amorphous In-Zn-O with In:Zn = 1:2, O atom (bonded to 2 In and 2 Zn; 3.25 Å from the defect) at an O vacancy (charge +2; the missing O was bonded to 3 In and 1 Zn; nearest metals In at 2.2 Å, Zn at 2.2 Å, In at 2.5 Å, In at 2.5 Å and Zn at 3.2 Å) / r²SCAN (remark: not checked against measurements; a learned potential made the glass; includes a lasting rearrangement of the glass; without the cell's charged background, about 0.2 eV higher per unit of positive charge; with the core hole its sign may differ) / initial-state contribution to the O 1s binding energy shift from the average over O atoms in the defect-free film 0.06 eV / O 1s binding energy shift without final-state effects, relative to the same atom in the absence of the defect 0.12 eV
Pr-doped tetragonal (P42/nmc) Hf0.5Zr0.5O2 with Pr on 18.8% of cation sites and compensating vacancies on 4.69% of O sites, zero external stress, random alloy modelled by one Hf13Zr13Pr6O61 SQS / LDA (remark: not checked against measurements; the tetragonal cell is distorted, and is tetragonal only on average; nearer to cubic than to tetragonal; 4f levels left out) / calculated energy band gap (counting any defect levels) 3.55 eV
clean GaN(10-10), with one Mg atom in the nearest like top site that isn't bonded to the site, reaction NH3(g) → NH2* + H* (dissociative adsorption; NH2 goes to the Ga atom and H to the N atom) at two bonded surface atoms (bare Ga and bare N), 1.32 nm² cell / HSE06-D3(BJ)//r2SCAN+rVV10 (remark: not checked against measurements) / energy of reaction, from isolated reactants to product -2.35 eV
pre-reaction complex of the gas-phase ligand exchange RhF6 + In(CH3)3 → Rh(CH3)F5 + In(CH3)2F, quartet PES / ωB97X-D3(BJ) / ΔS with respect to the free reactants at 298 K and 1 bar -130.5 J/(mol K) / d(F–In) of the shorter extra bond linking the two reactants 2.12 Å / F–In Mayer bond order (shorter extra bond linking the reactants) 0.38 / F–In bond length for the longer additional bond between the two reactants 2.14 Å / F-In Mayer bond index for the longer of the additional bonds between the reactant fragments 0.36 / Hirshfeld partial charge summed over the first reactant's atoms -0.86 e
insertion channel of the gas-phase SiF2 + SiH2I2 reaction leading to SiHF2SiHI2 / ωB97X-D3(BJ) / r_Si–H (broken bond, product geometry) 3.19 Å / residual Si···H Mayer bond order in the product after cleavage of that bond 0.00 / Si-Si distance (new bond in the product) 2.32 Å / Si-Si Mayer bond order (new bond in the product) 0.90 / Si–H internuclear separation for the product's new bond 1.48 Å / Mayer bond index for the Si-H bond formed in the product 0.94
hydroxylated α-cristobalite SiO2(101) (single silanols, 4.9 OH/nm²), band of the antisymmetric Mo-Cl stretch of Cl bonded to Mo (the higher in wavenumber of 2 such; one mode per cell) at the reacting site before the step O-MoCl4* + AlMe3 → O-MoMeCl3* + AlMe2Cl (earlier: MoCl5 binds at O-H and loses Cl as HCl), A_cell = 1.6 nm² / rev-vdW-DF2 (remark: such values missed their lab check in r2SCAN+rVV10) / band position (harmonic approximation) 423 cm-1
Si dangling bond (backed by two Si and one O) near the interface of SiO2 on Si(001) under 1.5% biaxial compression, 0.7 Å into the Si from interface 2, total charge 0, reaction: Si• + H2 → Si-H + H / r²SCAN (remark: one path at one site in one model; the same calculation in HSE06 missed its lab check) / reaction energy ΔE_r with non-interacting reactants and non-interacting products 1.34 eV
amorphous In-Ga-Zn oxide (In:Ga:Zn = 2:1:3), O atom (bonded to 1 In, 1 Ga and 1 Zn; 3.95 Å from the defect) at an O vacancy holding one H (charge -1; as H on metal; the missing O was bonded to 2 In and 2 Zn; nearest metals In at 2.2 Å, In at 2.3 Å, Zn at 2.4 Å, Ga at 2.9 Å and Zn at 3.0 Å) / HSE06 on r2SCAN geometries (remark: such values missed their lab check; a learned potential made the glass; it may ionize in a larger cell; metals trap two of the electrons, and in HSE06 such forms are almost never as stable as charge +1) / oxygen-17 quadrupolar coupling C_Q 4.99 MHz
β-Si3N4(10-10) surface terminated with 4.5 NH2 and 4.5 NH per nm², band of the antisymmetric N-H stretch of hydrogen-bonded NH2 bonded to Si (6 modes per cell) at the reacting site before the step N-H* + HfCl4 → N-HfCl3* + HCl, A_cell = 1.3 nm² / PBEsol (remark: such values missed their lab check in r2SCAN+rVV10) / intensity-weighted centroid of the harmonic frequencies 3439 cm-1
rhombohedral perovskite AlLaO3, Fe_{i} / DD-RSH-CAM (remark: a lower state may be missing; this method missed its lab check) / q_max (stable charge states) 3 e / minimum stable charge state 0.00 e
diamond(111), with one H on each top C atom, after adsorbing 2.3 O per nm², A = 0.88 nm² per surface cell / HSE06//r2SCAN+rVV10 (remark: r2SCAN+rVV10 missed its lab check on level shifts) / highest occupied state of the slab's upper half relative to the vacuum level -4.54 eV / conduction band minimum of the slab's upper half relative to vacuum -0.67 eV
anatase TiO2 (I4_1/amd), Mg_{Ti}, overall spin moment 2 μB when the defect charge is +2, 1 μB when it is +1 / HSE06 (remark: the same atoms are lower as another defect) / configuration-coordinate difference ΔQ between the q = +2 and q = +1 equilibrium geometries 2.25 amu^½ Å / maximum ionic displacement between the +2 and +1 charge states 0.17 Å
C on O's site near the interface of amorphous Al2O3 on amorphous InGaZn4O7, 0.3 Å into the amorphous Al2O3 from interface 1 / r²SCAN (remark: one site in one model; shallow levels aren't counted; includes a wider rearrangement of the stack; its depth differs with its charge) / stable charge state q at E_F = E_V (amorphous InGaZn4O7) 6 e / q at E_F = E_CBM of amorphous InGaZn4O7 2 e
gaseous GeO2, name: germanium dioxide / binary-encounter-Bethe (BEB) theory on G0W0 levels//ωB97X-D3(BJ) (remark: not checked against measurements) / energy of the electron-impact ionisation cross-section maximum 84 eV
SiC (polytype 3C, space group F-43m, dopant Mg, C-site dopant occupancy 6.25%, concentration 3.0×10²¹ cm⁻³), periodically repeated neutral impurity with 3m point symmetry, at the pure host's r2SCAN lattice constants, SOC not included / TASK on r2SCAN geometries (remark: not checked against measurements; another form is close in energy, and other methods may prefer it) / normalised unfolded VB group velocity vs. the undoped VB, at the one-hole-per-dopant Fermi level 0.99 / unfolded valence-band spectral weight retained at the filling level for one hole per dopant atom 56 % / share of the band on Mg in the valence band at the level that one hole per dopant would reach 0.4 % / percentage of valence-band character on the replaced atom in the pristine host at the Fermi energy set by one hole per dopant 4.5 %
diamond-cubic Ge (Fd-3m), Pd_{Ge}, overall spin moment 0 μB when the defect charge is 0, 1 μB when it is -1 / HISS (remark: the spin is unsure; other motions may carry the capture; the carrier changes its orbital on the way; such barriers missed their lab check, and real ones can be far lower) / hole capture barrier from Marcus theory (initial charge state -1) 0.26 eV
a-InGaZnO4 at a surface coverage of 6.9 OH/nm², reaction O-H* + SnBr4 → O-SnBr3* + HBr (first ligand exchange), lateral cell size 1.16 nm² / r2SCAN+rVV10 (remark: one patch of a glass that a learned potential made; other bonds change too) / calculated post-reaction bandgap of the thin slab with surface states included and any volatile product desorbed 1.74 eV
Co-for-Mo substitution at the commensurate tetragonal MoSi2(110)/β-Si3N4(0001) interface, one solute per 0.53 nm² of interface, lattice-matched at 3:1 surface cells with a 29.9° twist, mismatch strain of 3.1% and 2.8% taken up by Si3N4 / r²SCAN (remark: not checked against measurements; an idealized interface, with no sites tried inside the Si3N4; the fracture surfaces are metastable; includes a transfer of charge that parted faces wouldn't have) / segregation energy at the Si3N4 fracture surface relative to substitutional solute in bulk MoSi2 (negative if favourable) 0.00 eV
Hf(HCl)(NH2)Cp2Cl adsorbed on Hf/N-terminated HfN(100) / optB88-vdW//rev-vdW-DF2 (remark: the same calculation in rev-vdW-DF2 missed its lab check; an adsorbate's ring lies on the surface, and has nearly left its metal; some starts fell apart, so it may be short-lived) / reaction energy of formation from solid hafnium and the gases CH4, HCl, NH3 and H2 4.09 eV
gas-phase ion-pair formation e⁻ + PMe2(SiMe3) → PMe2⁻ + SiMe3⁺ + e⁻ / ωB97M-V//ωB97X-D3(BJ) (remark: not checked against measurements) / 0 K thermochemical limit for the reaction 8.58 eV
the aqueous equilibrium [As(C3H2O4)(OH)4]⁻ + C3H4O4 ⇌ [As(C3H3O4)2(OH)4]⁻, ligand, in any protonation state: malonate / PBE0-D3(BJ)/SMD//B3LYP-D4 with no outer waters (remark: not checked against measurements, and ωB97M-V/SMD's mean absolute error on binding constants is 9.3 log units) / log_10 K (25 °C) -4.0
free-standing (-111) slab of monoclinic (P21/c) ZrO2 with 6 cation layers, bare surfaces, 1 Ce at Zr sites per 44 Å² cell, dopants in the cation layer just below the surface / r2SCAN+rVV10 (remark: not checked against measurements) / average effective coordination number (ECN) of cerium atoms 6.7 / average Ce–ligand distance in the first coordination shell 2.249 Å / average Bader effective charge of Ce 2.39 e / mean per-bond change in bond vector at large distances from the dopants 0.01 Å
polar orthorhombic HfO2 (Pca2_1), N_{O}-Y_{Hf} complex, charge +2, at a 3-fold site of O, C1 symmetry, local vibrational mode: the only one / r²SCAN (remark: its lab check passed, but had no case like this) / change in harmonic vibrational frequency on ¹⁵N labelling of the ¹⁴N atom of the defect -20.7 cm-1
interstitial N near the interface of amorphous Al2O3 on amorphous InGa3Zn2O8, 0.7 Å into the amorphous InGa3Zn2O8 from interface 2, bonded to 1 In + 2 O at charge +3, bonded to 1 Ga + 1 O + 2 Zn at charge -1 / HSE06 (remark: one site in one model; one charge is only metastable; the glass itself may hold the carrier; this method missed its lab check; includes rebonding) / vertical transition level relative to the a-InGa3Zn2O8 valence band maximum, q = -1 → 0 1.37 eV / lattice relaxation energy following the vertical -1 → 0 transition 1.82 eV / configuration-coordinate difference ΔQ between the 0 and -1 charge states 10.0 amu^½ Å
otherwise clean (11-20)-oriented InN surface, reaction OH* → O* + H* (decomposition of an adsorbed fragment; the group's H moves to a surface N atom that is three or more bonds from its site, and its O atom bonds to a surface In atom that is two bonds from its site) at two bonded surface atoms (In-OH and N-H), lateral cell area of 1.40 nm² / transition-state theory on rev-vdW-DF2//r2SCAN+rVV10 (remark: r2SCAN+rVV10 missed its lab check on barriers; the reference surface relaxed to a lower form) / log10 of the rate constant in s⁻¹ at 400 °C 7.8 / log10 of the rate constant in s⁻¹ at 550 °C 8.6 / log10 of the rate constant in s⁻¹ at 700 °C 9.1
aqueous cleavage of the Si-Ge bond of SiH-Ge at a corner of a ten-atom cage cut from silicon and capped with H, as on a (111) face, with Si elsewhere (a cluster model of SiGe) by HF2⁻, 3 additional explicit H₂O, etchant at 1 mol L⁻¹, associative reaction path / ωB97M-V/SMD//B3LYP-D4 (remark: this method missed its lab check; rough, as its top isn't a saddle; ωB97M-V's barriers for Ge and SiGe are far above those from measured etch rates) / gas-phase electronic component of the free-energy barrier at 25 °C -55.8 kJ mol⁻¹ / implicit-solvent correction to the activation free energy at 25 °C 88.5 kJ mol⁻¹ / vibrational zero-point term in the activation Gibbs energy at T = 25 °C 2.4 kJ mol⁻¹ / thermal enthalpy component of the free energy barrier at 25 °C 3.3 kJ mol⁻¹ / entropic barrier −TΔS‡ at 25 °C 49.0 kJ mol⁻¹
β-Ga2O3 (C2/m), Os on Ga's site, on the Ga site with 6 O neighbours at a mean 2.00 Å, net spin 2 μB at charge +1 and 1 μB at charge 0 / HISS / configuration-coordinate difference ΔQ between the q = +1 and q = 0 equilibrium geometries 1.28 amu^½ Å / maximum ionic displacement between the +1 and 0 charge states 0.10 Å
gaseous MgH, name: magnesium monohydride / binary-encounter-Bethe (BEB) theory on G0W0 levels//ωB97X-D3(BJ) (remark: this method missed its lab check) / peak value of the total electron ionisation cross-section Q_ion 4.77 Å²
gas-phase abstraction Cu(iPr-amd) + H → Cu(CH3CH(CH2)NC(CH3)NCH(CH3)CH3) + H2, iPr-amd: N,N'-diisopropylacetamidinate / ωB97X-D3(BJ) / ΔS of reaction at 1 bar and 298 K 11.1 J/(mol K)
wurtzite GaN (P6_3mc), Mg_{Ga}-Mn_{Ga} complex, charge +1, spin 1, about Cs symmetry, nucleus: Mg with 4 N at 2.02 to 2.14 Å, part of the defect, 3.19 Å from the atom with the most spin / HSE06 (remark: the isotropic part lacks core polarization) / isotropic hyperfine constant a(²⁵Mg) -1.10 MHz / anisotropic ²⁵Mg hyperfine coupling constant b (A∥ = a + 2b) -0.18 MHz
amorphous Ga-Zn-O with Ga:Zn = 5:1, O atom (of a hydroxyl; neighbours Ga at 1.89 Å (which has 4 O), Zn at 2.02 Å (4 O), Zn at 2.20 Å (5 O); H at 1.007 Å; 1.01 Å from the defect) at interstitial H (charge +1; as a hydroxyl; nearest metals Ga at 2.4 Å, Zn at 2.5 Å, Zn at 2.5 Å, Ga at 2.6 Å and Ga at 2.8 Å), broadening of 1 eV, energy axis shifted so the ZnO peak matches experiment / r2SCAN with half a core hole (remark: such values missed their lab check; a learned potential made the glass) / O K-edge absorption threshold (taken at a cross-section of 0.25 Mb) 534.51 eV / O K-edge XAS centroid (528–548 eV) 540.65 eV / position of the 1st of 3 absorption peaks at the O K edge 536.2 eV / absorption peak position E_peak at the O K edge (peak 2 of 3) 539.2 eV / position of the 3rd of 3 oxygen K-edge X-ray absorption peaks 541.2 eV
amorphous In-Ga oxide (In:Ga = 1:2), Ga atom (neighbours O at 1.84, 1.94, 1.95 and 2.01 Å; H at 1.64 Å; nearest metal Ga at 3.06 Å; 1.64 Å from the defect) at an O vacancy holding one H (charge +1; as H on metal; the missing O was bonded to 1 In and 2 Ga; nearest metals Ga at 1.9 Å, In at 2.2 Å, Ga at 2.3 Å, Ga at 3.1 Å and Ga at 3.7 Å) / LAK ΔSCF on r2SCAN geometries (remark: not checked against measurements; a learned potential made the glass; without the cell's charged background, about 0.2 eV higher per unit of positive charge) / Ga 2p core-level binding energy shift relative to the Ga average in the defect-free film 0.46 eV